Mn2RuPtP2 (Pmn21), (100) surface, 7.3 Å film; PBEsol; E_surf 1.72 J m-2
rhombohedral chromium tribromide, ultrathin sheet, 1 layer thick; LDA (VWN); maximum local spin moment 2.810 Bohr magnetons